We ran LAK on r2SCAN geometries on an O atom (of a hydroxyl; neighbours Zn at 2.03 Å (which has 4 O), Zn at 2.08 Å (4 O), Zn at 2.10 Å (4 O); H at 0.966 Å; 0.97 Å from the defect) at interstitial H (charge +1; as a hydroxyl; nearest metals Zn at 2.7 Å, Zn at 2.7 Å, Zn at 2.7 Å, Zn at 3.5 Å and In at 3.8 Å) in low-density amorphous structure of InGaZnO4 at 5.24 grams per cubic centimetre (remark: such values missed their lab check; a learned potential made the glass) and found that its oxygen-17 quadrupolar coupling C_Q is -6.44 MHz and its electric-field-gradient (EFG) asymmetry η is 0.17.
When Pd in place of one Sc atom 2.6 Å below the Al/Sc-terminated Al3Sc(111) surface is calculated with rev-vdW-DF2 (remark: this method missed its lab check on pure metals), the substitution energy of Pd for Sc relative to bulk Pd and bulk Sc is 0.72 eV and the energy of the impurity at this site relative to the same kind of site 4.9 Å deep (negative means more stable here) is -0.53 eV.
When a two-atom system of uncharged O and Na in free space (lowest electronic state found, relative to the separate atoms) is calculated with scalar-relativistic PBE0 (remark: not checked against measurements), the two-body interaction energy at 1.3 Å separation is 4.243 eV, the two-body interaction energy at 1.4 Å separation is 1.499 eV, the two-body interaction energy at 1.5 Å separation is -0.228 eV and the two-body interaction energy at 1.6 Å separation is -1.275 eV.
We ran scalar-relativistic r2SCAN on an isolated pair of neutral Cu and Mo atoms (lowest electronic state found, classical scattering by the repulsive part of the potential, by centre-of-mass energy) (remark: not checked against measurements) and found that its momentum-transfer cross section at 100 eV is 3.90 Å², its momentum-transfer cross section at 300 eV is 2.45 Å², its momentum-transfer cross section at 1000 eV is 1.38 Å² and its momentum-transfer cross section at 3000 eV is 0.750 Å².
We ran RPBE//rev-vdW-DF2 on SiBr2Cl/TiSi(210) (Si termination, lattice parameters b < c < a) (remark: the same calculation in rev-vdW-DF2 missed its lab check; some starts fell apart, so it may be short-lived) and found that its formation energy relative to HCl(g), SiH4(g), HBr(g) and H2(g) is -2.79 eV.
When the dissociation of adsorbed CH2C(C)CH2 into adsorbed CH2C(C)CH and H on Ru(0001) is calculated with harmonic transition-state theory on optB88-vdW//rev-vdW-DF2 (remark: the same calculation in rev-vdW-DF2 missed its lab check on barriers), the log10 of the forward rate coefficient in s⁻¹ at 200 °C is 6.5, the log10 of the forward rate coefficient in s⁻¹ at 300 °C is 7.7, the log10 of the forward rate coefficient in s⁻¹ at 400 °C is 8.5 and the log10 of the reverse reaction rate per site in s⁻¹ at unit coverages and 300 °C is 8.3.
We ran transition-state theory on optB88-vdW//r2SCAN+rVV10 on the reaction [CH3O3S]* + HfCp(NMe2)3 → NMe2* + [CH3O3S]Hf(C5H5)(NMe2)2 (HfCp(NMe2)3 = (cyclopentadienyl)tris(dimethylamido)hafnium) at a full inhibitor layer of methanesulfonic acid (bound by MeSO3H + NH2* → CH3SO3* + NH3; 3.4 per nm²) on a-Si3N4 slab terminated by NH2 (4.3 nm⁻²) and NH (4.3 nm⁻²) (1.16 nm² cell, gas at 10 Pa) (remark: not checked against measurements; from a constrained structure, not a true saddle; its edge-sharing tetrahedra may be unusually reactive; one patch of a glass that a learned potential made; the slab has a lower form; with estimated vibrations) and found that its log10 of the forward rate constant from the adsorbed state (s⁻¹) at 250 °C is -29.5.
When gaseous HfCl3(OAc)⁻ (doublet, anion of: (acetato)trichlorohafnium) is calculated with ωB97X-D3(BJ), the ZPE correction is 1.484 eV.
We ran DFT (r2SCAN) on a substitutional Ir impurity at the Si site (Ir_Si) in α-quartz silicon dioxide (in its lowest form at each charge) (remark: not checked against measurements) and found that its (-1/0) CTL above the VBM is 3.56 eV, its shift per unit pressure of the (0/-1) defect level measured from the valence band edge, E_T − E_V is -143 meV/GPa and its pressure coefficient of the (0/-1) transition level relative to the conduction band, as depth below the CBM is 236 meV/GPa.
When a normal As–As bond in the vicinity of the GaAs(001)/Al2O3 interface (GaAs with As termination) (1.0 Å into the GaAs from interface 1, the upper As-terminated (001) face of GaAs against Al2O3, total charge 0, reaction: As-As + H2O → As-OH + H-As) is calculated with DFT (r2SCAN) (remark: one path at one site in one model; an end point may not be fully relaxed; not checked against measurements), the energy of the final state relative to the initial state is 1.26 eV.
We ran rev-vdW-DF2//r2SCAN+rVV10 on the etch step (*Ge)2(*GeH)GeH + H2O(g) → (*Ge)2GeH(OH) + *GeH2 (H2O breaking the Ge-Ge dimer bond) on dimerized Ge(100)-(2×1) with one terminal Ge-H bond per dimer atom (1.28 nm² cell) (remark: r2SCAN+rVV10 missed its lab check on barriers) and found that its intrinsic activation barrier (referenced to the adsorbed reactants) is 1.14 eV, its transition-state energy relative to the separated reactants is 0.98 eV, its ΔE‡_rev is 0.88 eV and its overall activation energy (maximum energy increase from any state to any subsequent state) is 1.14 eV.
When the reaction H2O* + F* → HF* + OH* on the Mo(110) surface is calculated with harmonic transition-state theory on optB88-vdW//rev-vdW-DF2 (remark: the same calculation in rev-vdW-DF2 missed its lab check on barriers), the log10 k_fwd (s⁻¹ per site, unit coverages) at 200 °C is 7.8, the log10 k_fwd (s⁻¹ per site, unit coverages) at 300 °C is 8.7, the log10 k_fwd (s⁻¹ per site, unit coverages) at 400 °C is 9.3 and the log10 of the reverse reaction rate per site in s⁻¹ at unit coverages and 300 °C is 10.6.
We ran DFT (PBEsol) on P21/c ZrO2 co-doped with 6.25% La and 3.12% Si on the cation sublattice, charge-compensated by vacancies on 1.56% of O sites (stress-free, one quasi-random Zr29La2SiO63 cell) and found that its mean static relative permittivity at constant strain is 21.1, its smallest eigenvalue of the static ε_r tensor at zero strain change is 17.8, its middle principal static relative permittivity at fixed strain is 21.5 and its largest eigenvalue of the static dielectric tensor at fixed strain is 24.1.
When BaCu6As2 (space group P4/mmm, #123) (r2SCAN structure) is calculated with hybrid DFT (HSE06), the specific Sharvin conductance, (001) plane is 0.286 ×10¹⁵ S/m², the specific Sharvin conductance, (100) plane is 0.331 ×10¹⁵ S/m², the specific Sharvin conductance, (110) plane is 0.366 ×10¹⁵ S/m², the specific Sharvin conductance, (101) plane is 0.352 ×10¹⁵ S/m² and the specific Sharvin conductance, (111) plane is 0.372 ×10¹⁵ S/m².
When a substitutional Os impurity at the Ga site (Os_Ga) in wurtzite gallium(III) nitride (net spin 1 μB at charge +2 and 0 μB at charge +1) is calculated with DD-r2SCAN, the (+1/+2) CTL above the VBM is 1.24 eV and the (+1/+2) CTL below the CBM is 2.45 eV.
When the gas-phase reaction Al(iPr-amd)I2 → Al(CH3)I2 + CH3CH(CH3)NCNCH(CH3)CH3 (iPr-amd: N,N'-diisopropylacetamidinate) is calculated with ωB97M-V//PBE0-D3(BJ) (remark: this method missed its lab check on main-group barriers; the saddle lies below the separated products; a bond opens before this saddle, over an unknown barrier), the activation enthalpy ΔH‡ at 298 K, one step is 258.5 kJ mol⁻¹.